When Si$_{2}$H$_{6}$* dissociating to SiH$_{3}$SiH$_{2}$* + H* on Ru(10$\bar{1}$5) at 2.4 Me-amd/nm² (1.69 nm² cell, Me-amd: N,N'-dimethylacetamidinate) is calculated with optB88-vdW//rev-vdW-DF2 (remark: the same calculation in rev-vdW-DF2 missed its lab check on clean surfaces' barriers; an adsorbate has partly split; an adsorbed state may be short-lived), the transition-state energy relative to the separately adsorbed products is 0.61 eV.
We ran rev-vdW-DF2 on the reaction SiH$_{2}$Cl$_{2}$* → SiH$_{2}$Cl* + Cl* on Ru/Si-terminated CsCl-type RuSi(110) with 2.1 trimethylenemethane (tmm) per nm² preadsorbed (0.97 nm² cell, tmm: trimethylenemethane) (remark: this method missed its lab check on clean surfaces' barriers; the barrier may be far too high, as the path may not begin at the reactant's lowest pose) and found that its transition-state energy relative to the separately adsorbed products is 1.00 eV, its transition-state level on the energy profile, with the gas-phase reactant as zero is -0.80 eV and its ΔE$_{TS}$ relative to the clean surface (gas-phase reference for both) is -0.04 eV.